{"compound": "a-InGaZnO (In:Ga:Zn = 1:4:1)", "system": "Ga atom (with a share of the trapped electrons; neighbours O at 1.92, 2.01, 2.04 and 2.11 Å; nearest metal Zn at 2.73 Å; 1.56 Å from the defect) at an O vacancy (charge 0; the missing O was bonded to 2 Ga and 1 Zn; nearest metals Ga at 1.6 Å, Zn at 1.7 Å, Ga at 2.2 Å, Ga at 2.6 Å and In at 3.3 Å)", "method": "r²SCAN", "remark": "such values missed their lab check; a learned potential made the glass", "quadrupole coupling C_Q of ⁷¹Ga [MHz]": -15.9, "field-gradient asymmetry η": 0.44}
{"compound": "a-InGaZnO (In:Ga:Zn = 1:3:6)", "system": "Ga atom (bonded to 4 O; 3.42 Å from the defect) at an O vacancy (charge +2; the missing O was bonded to 1 In, 1 Ga and 2 Zn; nearest metals Ga at 2.2 Å, Zn at 2.2 Å, Zn at 2.3 Å, In at 2.5 Å and Zn at 2.9 Å)", "method": "LAK on r2SCAN geometries", "remark": "such values missed their lab check; a learned potential made the glass", "quadrupole coupling C_Q of ⁷¹Ga [MHz]": 10.3}
{"compound": "am-Ga₂O₃", "system": "Ga atom (with a share of the trapped electrons; neighbours O at 1.89, 1.90 and 1.91 Å; nearest metal Ga at 2.43 Å; 1.56 Å from the defect) at an O vacancy (charge 0; the missing O was bonded to 3 Ga; nearest metals Ga at 1.4 Å, Ga at 1.6 Å, Ga at 2.3 Å, Ga at 3.1 Å and Ga at 3.6 Å)", "method": "HSE06 on r2SCAN geometries", "remark": "such values missed their lab check; a learned potential made the glass", "quadrupole coupling C_Q of ⁷¹Ga [MHz]": 29.1, "field-gradient asymmetry η": 0.64}
{"compound": "amorphous ternary oxide containing gallium and zinc in a mole ratio of 1 to 1", "system": "Ga atom (bonded to 4 O; 3.69 Å from the defect) at an O vacancy holding one H (charge +1; as H on metal; the missing O was bonded to 2 Ga and 1 Zn; nearest metals Ga at 1.8 Å, Zn at 2.0 Å, Ga at 2.8 Å, Ga at 3.5 Å and Ga at 3.6 Å)", "method": "r²SCAN", "remark": "such values missed their lab check; a learned potential made the glass; the sign means little, as η is near 1", "quadrupole coupling C_Q of ⁷¹Ga [MHz]": -10.0, "field-gradient asymmetry η": 0.97}
{"compound": "amorphous In-Ga oxide (In:Ga = 1:1)", "system": "Ga atom (bonded to 4 O; 2.84 Å from the defect) at interstitial H (charge +1; as a hydroxyl; nearest metals Ga at 2.3 Å, Ga at 2.4 Å, Ga at 2.7 Å, Ga at 2.8 Å and In at 2.9 Å)", "method": "LAK on r2SCAN geometries", "remark": "such values missed their lab check; a learned potential made the glass", "quadrupole coupling C_Q of ⁷¹Ga [MHz]": 21.5}
{"compound": "a-InGaZnO (In:Ga:Zn = 2:3:1)", "system": "Ga atom (with a share of the trapped electrons; neighbours O at 1.86, 1.90 and 1.91 Å; nearest metal In at 2.61 Å; 1.95 Å from the defect) at an O vacancy with one H 4.2 Å away (charge -1; as H on metal; the missing O was bonded to 2 In and 2 Ga; the metals nearest to the vacant site are In at 1.6 Å, Zn at 1.8 Å, Ga at 1.9 Å, Ga at 3.1 Å and Ga at 3.6 Å)", "method": "r²SCAN", "remark": "such values missed their lab check; a learned potential made the glass; it may ionize in a larger cell; metals trap two of the electrons, and in HSE06 such forms are almost never as stable as charge +1", "quadrupole coupling C_Q of ⁷¹Ga [MHz]": -14.2, "field-gradient asymmetry η": 0.46}
{"compound": "amorphous ternary oxide containing gallium and zinc in a mole ratio of 5 to 1", "system": "Ga atom (bonded to 5 O at 1.88 to 2.06 Å), non-defective cell, melt-quench realization 3", "method": "r2SCAN with semicore states", "remark": "such values missed their lab check; a learned potential made the glass", "quadrupole coupling C_Q of ⁷¹Ga [MHz]": 21.9}
{"compound": "amorphous ternary oxide containing indium and gallium in a mole ratio of 1 to 5", "system": "Ga atom (bonded to 4 O at 1.80 to 1.88 Å) (the lower in coupling of 2 such), non-defective cell, melt-quench realization 4", "method": "r2SCAN with semicore states", "remark": "such values missed their lab check; a learned potential made the glass", "quadrupole coupling C_Q of ⁷¹Ga [MHz]": 14.7}
{"compound": "am-InGaZnO₄", "system": "Ga atom (bonded to 4 O; 3.91 Å from the defect) at an O vacancy holding one H (charge -1; as H on metal; the missing O was bonded to 2 In and 2 Zn; nearest metals Zn at 1.8 Å, Zn at 2.0 Å, In at 2.1 Å, In at 2.6 Å and Zn at 3.8 Å)", "method": "r²SCAN", "remark": "such values missed their lab check; a learned potential made the glass; it may ionize in a larger cell; metals trap two of the electrons, and in HSE06 such forms are almost never as stable as charge +1", "quadrupole coupling C_Q of ⁷¹Ga [MHz]": -12.1, "field-gradient asymmetry η": 0.55}
{"compound": "amorphous In-Ga oxide (In:Ga = 2:1)", "system": "Ga atom (bonded to 4 O at 1.80 to 1.90 Å) (the lower in coupling of 2 such), defect-free, quenched sample 4", "method": "LAK on r2SCAN geometries", "remark": "such values missed their lab check; a learned potential made the glass", "quadrupole coupling C_Q of ⁷¹Ga [MHz]": -18.4}
{"compound": "amorphous ternary oxide containing indium and gallium in a mole ratio of 1 to 2", "system": "Ga atom (bonded to 4 O; 3.88 Å from the defect) (the lower in coupling of 2 such) at an O vacancy holding two H (charge +2; as one H on metal and a hydroxyl; the missing O was bonded to 3 Ga; nearest metals Ga at 2.0 Å, Ga at 2.1 Å, Ga at 2.3 Å, Ga at 2.8 Å and Ga at 3.1 Å)", "method": "r²SCAN", "remark": "such values missed their lab check; a learned potential made the glass", "quadrupole coupling C_Q of ⁷¹Ga [MHz]": -9.9, "field-gradient asymmetry η": 0.51}
{"compound": "amorphous Ga-Zn oxide (Ga:Zn = 2:1)", "system": "Ga atom (bonded to 4 O; 3.51 Å from the defect) at interstitial H (charge -1; as H on metal; nearest metals Zn at 1.6 Å, Zn at 1.7 Å, Zn at 2.8 Å, Ga at 3.0 Å and Zn at 3.1 Å)", "method": "LAK on r2SCAN geometries", "remark": "such values missed their lab check; a learned potential made the glass; usually not the lowest form at this charge", "quadrupole coupling C_Q of ⁷¹Ga [MHz]": 14.3}
{"compound": "a-InGaZnO (In:Ga:Zn = 1:3:2)", "system": "Ga atom (bonded to 4 O at 1.83 to 1.86 Å), non-defective cell, melt-quench realization 6", "method": "LAK on r2SCAN geometries", "remark": "such values missed their lab check; a learned potential made the glass", "quadrupole coupling C_Q of ⁷¹Ga [MHz]": 6.8}
{"compound": "a-InGaZnO (In:Ga:Zn = 1:1:4)", "system": "Ga atom (bonded to 4 O; 3.47 Å from the defect) at an O vacancy (charge 0; the missing O was bonded to 4 Zn; nearest metals Zn at 1.6 Å, Zn at 1.7 Å, Zn at 1.8 Å, Zn at 1.8 Å and Ga at 3.5 Å)", "method": "r²SCAN", "remark": "such values missed their lab check; a learned potential made the glass", "quadrupole coupling C_Q of ⁷¹Ga [MHz]": -9.4, "field-gradient asymmetry η": 0.50}
{"compound": "a-InGaZnO (In:Ga:Zn = 3:2:1)", "system": "Ga atom (bonded to 4 O; 3.07 Å from the defect) at an O vacancy holding one H (charge +1; as H on metal; the missing O was bonded to 1 In, 1 Ga and 1 Zn; nearest metals Ga at 1.8 Å, In at 2.1 Å, Zn at 2.3 Å, Ga at 3.1 Å and In at 3.7 Å)", "method": "HSE06 on r2SCAN geometries", "remark": "such values missed their lab check; a learned potential made the glass", "quadrupole coupling C_Q of ⁷¹Ga [MHz]": -21.9}
{"compound": "amorphous In-Ga-Zn oxide (In:Ga:Zn = 2:1:2)", "system": "Ga atom (with a share of the trapped electrons; neighbours O at 1.88, 1.89 and 1.95 Å; nearest metal Zn at 2.46 Å; 1.91 Å from the defect) at an O vacancy (charge 0; the missing O was bonded to 1 Ga and 3 Zn; nearest metals Zn at 1.2 Å, Ga at 1.9 Å, Zn at 2.3 Å, Zn at 2.6 Å and Zn at 3.6 Å)", "method": "LAK on r2SCAN geometries", "remark": "such values missed their lab check; a learned potential made the glass", "quadrupole coupling C_Q of ⁷¹Ga [MHz]": 19.5, "field-gradient asymmetry η": 0.73}
{"compound": "amorphous In-Ga-Zn oxide (In:Ga:Zn = 2:1:1)", "system": "Ga atom (bonded to 4 O; to 5 O without the defect; 2.17 Å from the defect) at an O vacancy (charge +2; the missing O was bonded to 1 In, 2 Ga and 1 Zn; nearest metals In at 1.9 Å, Ga at 2.2 Å, Zn at 2.2 Å, Ga at 2.3 Å and Zn at 2.9 Å)", "method": "HSE06 on r2SCAN geometries", "remark": "such values missed their lab check; a learned potential made the glass", "quadrupole coupling C_Q of ⁷¹Ga [MHz]": -10.7}